Simulation summary

Q: What does r2SCAN meta-GGA give for a (10-10)-oriented surface of Mg2Au4CuSn (space group R-3m) (5.3 Å thick film)?
A: The surface energy γ is 0.7 J/m2.

Q: What does EAM (force field) give for a (100)-oriented surface of TaMo (space group P4/nmm) (6.4 Å thick film)?
A: The surface energy γ is 2.5 J/m2.

Q: What does r2SCAN meta-GGA give for a (001)-oriented surface of BaAg4Sb2 (space group P4_2/mnm) (11.2 Å thick film)?
A: The surface energy γ is 0.6 J/m2.

Task: estimate the DFT (PBEsol) result for the (110) surface of Sc5Ni4Zn (space group P4/mmm) (8.9 Å film).
Answer: surface energy γ 1.4 J/m2

Task: estimate the optB88-vdW result for a (100)-oriented surface of ordered Hf0.5Zr2.5C2 (space group C2/m) (20.8 Å thick film) (remark: doubtful: it includes the strain energy of another functional's geometry).
Answer: surface energy γ 1.7 J/m2

Task: estimate the DFT-LDA result for a (001)-oriented surface of rock-salt ZrN (space group Fm-3m) (6.8 Å thick film) (remark: doubtful: it includes the strain energy of another functional's geometry).
Answer: surface energy γ 1.9 J/m2

Task: estimate the HSE06 hybrid DFT result for a (010)-oriented surface of Ag2AsSe3 (space group Imm2) (12.0 Å thick film) (remark: doubtful: it includes the strain energy of another functional's geometry).
Answer: surface energy γ 0.2 J/m2

Q: What does optB88-vdW give for a (11-20)-oriented surface of ordered Hf0.5Ti0.5N (space group P6_3/mmc) (7.7 Å thick film) (remark: doubtful: it includes the strain energy of another functional's geometry)?
A: The surface energy γ is 2.9 J/m2.

Task: estimate the PET-MAD-S 1.6 (machine-learned potential) result for the (001) surface of Pd6CuAl2 (space group Fmmm) (12.1 Å film).
Answer: surface energy γ 1.6 J/m2

Task: estimate the DFT (PBEsol) result for a (100)-oriented surface of TaRu2Ge (space group I4/mmm) (6.2 Å thick film).
Answer: surface energy γ 2.5 J/m2

Q: What does r2SCAN+SOC give for the (110) surface of Ba3Ag4Sn2 (space group C2/m) (8.9 Å film) (remark: doubtful: it includes the strain energy of another functional's geometry)?
A: The surface energy γ is 0.8 J/m2.

Task: estimate the PET-OMat-S (machine-learned potential) result for a (11-20)-oriented surface of LaPdCuGa (space group R3m) (8.7 Å thick film).
Answer: surface energy γ 1.0 J/m2

Q: What does DFT (PBEsol) give for a (001)-oriented surface of orthorhombic YNiO3 perovskite (7.7 Å thick film)?
A: The surface energy γ is 1.4 J/m2.

Q: What does DFT (PBEsol) give for the (001) surface of CaTiF6 (space group Fm-3m) (16.5 Å film)?
A: The surface energy γ is 0.3 J/m2.

Q: What does r2SCAN meta-GGA give for a (001)-oriented surface of Ti3V2N4 (space group C2/m) (12.4 Å thick film)?
A: The surface energy γ is 2.7 J/m2.

Q: What does PET-OMat-S (machine-learned potential) give for a (110)-oriented surface of TiMnIrGe (space group F-43m) (6.3 Å thick film)?
A: The surface energy γ is 1.8 J/m2.